DFT results

TiSi3O8 (#10), neutral v(Ti) defect, 48-atom supercell, referenced to the pure elements by DFT-r2SCAN (remark: doubtful: it includes the strain energy of another functional's geometry) => defect formation enthalpy ΔHf 14.51 eV